formula  case  theory  remark  result
hydroxylated m-HfO2(-111) with 2.3 terminal and 2.3 bridging OH groups per nm²  band of the torsion of OH bonded to Hf (mixed with the Hf-O stretch of OH bonded to Hf; 4 modes per cell) at the reacting site before the step O-H* + HfI4 → O-HfI3* + HI, 1.3 nm² cell  DFT-PBEsol  such values missed their lab check in r2SCAN+rVV10; less sure, as it couples to atoms that were held  ω_harm (intensity-weighted mean) 525 cm⁻¹
B27-TiB  -  DFT-r2SCAN  not checked against measurements  specific Sharvin conductance, (111) plane 0.851 ×10¹⁵ S/m²; ⟨G/A⟩ in the ballistic limit, averaged over all plane normals 0.714 ×10¹⁵ S/m²
MoBr3 adsorbed on Si-terminated tetragonal MoSi2(112)  -  detailed balance with unit sticking on r2SCAN+rVV10//rev-vdW-DF2  the same calculation in rev-vdW-DF2 missed its lab check on binding energies  log10 of the desorption rate constant in s⁻¹ at 200 °C -34.6; log10 of the desorption rate constant in s⁻¹ at 300 °C -25.4; log10 of the desorption rate constant in s⁻¹ at 400 °C -18.9
pristine Co(0001)  inhibitor layer of butylphosphonic acid (bound by BuPO3H2 → PC4H10O3* + ½ H2), 1.47 nm² cell, 0.7 molecules per nm²  r2SCAN+rVV10  -  work function φ 4.26 eV
appearance of H⁺ from gaseous SiHFCl2 under electron impact (co-products: SiFCl2 + 2 e⁻)  -  ωB97M-V//ωB97X-D3(BJ)  not checked against measurements  thermochemical threshold E_th(0 K) 17.49 eV
bare W(110)  surface W atom (bonded to H and 10 W, and to N and C of the adsorbate; 0.1 Å above the adsorbate-free surface's top heavy atom) beside reacted Mo(NMe2)4 (split into C8H22MoN4 (on W) and 2 × H (on W)), coverage 0.88 per nm²  r2SCAN ΔSCF on r2SCAN+rVV10 geometries  its lab check passed, but had no case like this; other products may be lower  W 4f7/2 binding energy (referenced to the Fermi level, calibrated to one measured line) 31.69 eV; binding energy offset of the tungsten 4f7/2 photoemission peak from the substrate's own peak 0.30 eV; initial-state component of the W 4f7/2 binding energy shift with respect to the substrate line 0.40 eV; final-state contribution to the W 4f7/2 core-level shift relative to the substrate peak -0.10 eV
the gas-phase dissociative ionization e⁻ + GaCl(NMe3) → GaCl + NMe3⁺ + 2 e⁻  -  B2GP-PLYP-D3(BJ)//ωB97X-D3(BJ)  not checked against measurements  thermochemical threshold E_th(0 K) 8.34 eV
bare W(110) versus amorphous Si3N4 with surface densities of 4.3 nm⁻² NH2 and 4.3 nm⁻² NH  initial uptake of MoOF4 after the inhibitor aniline (100 Pa; a layer with a one-molecule gap in each cell wherever it stays), precursor at 10 Pa  transition-state theory on rev-vdW-DF2//r2SCAN+rVV10 (no better than guessing on published processes)  this method missed its lab check on sticking probabilities; first steps on ideal surfaces, not a film's selectivity; one patch of a glass that a learned potential made; the slab has a lower form; this approach missed its lab check on selectivity; uptake on W(110) may be too high  log10 of the uptake selectivity for W(110) over Si3N4 (ratio of rates) at 250 °C 0.0; log10 of the uptake selectivity for W(110) over Si3N4 (ratio of rates) at 400 °C 0.1; log10 of the uptake selectivity for W(110) over Si3N4 (ratio of rates) at 550 °C 0.2
a-SiBCN (8 at.% H, Si28B24N54C8H10 supercell)  reaction Si-C + HF → Si-F + H-C of one molecule with one Si-C bond, at one 1.82 Å bond picked for a low transition state, with the attacked Si bonded to 3 N and 1 C, and the leaving C to 1 B and 2 Si at angles of 106° and 133° to the bond  rev-vdW-DF2 on r2SCAN+rVV10 geometries  barely checked against measurements; the glass is a bond-switching model; other bonds change too; this glass's gap and easiest reactions may be those of defects; probably about 0.2 eV too low, to judge by coupled cluster on molecules; the attacked bond doesn't fully break; counted from a lower form of the glass  ΔE‡ (relative to the separated gas molecule and glass) -0.57 eV
zinc-blende InAs  O replacing As, charge +1, no free-carrier scattering  r2SCAN + T-matrix and Boltzmann transport  this method missed its lab check on dopants that give free carriers; the defect's scattering is probably a little low; the host's gap nearly or wholly closes in this functional; rough, as an atom is too loosely held to be harmonic  defect concentration n_d that lowers κ_L by 10% at 300 K 1.4e+18 cm^-3; defect concentration n_d that lowers κ_L by 50% at 300 K 3.5e+19 cm^-3
CH3C(C)(CH3)NH2 on the (0001) surface of ruthenium  -  RPBE//rev-vdW-DF2  the same calculation in rev-vdW-DF2 missed its lab check  E_form (ref. CH4(g), NH3(g), H2(g)) 3.74 eV
otherwise H-saturated Si(001)(2×1)  reaction GeH3* + H* → GeH2* + H2(g) (elimination from an adsorbed fragment; the group's H leaves with the other site's H) at the two atoms of one dimer (Ge-GeH3 and Ge-H), 2.36 nm² cell  transition-state theory on RPBE//r2SCAN+rVV10  not checked against measurements; may be too high, as the path was followed without spin  log10[k(400 °C)/s⁻¹] 0.6; log10[k(600 °C)/s⁻¹] 3.7; log10[k(800 °C)/s⁻¹] 5.7; log10[k(1000 °C)/s⁻¹] 7.1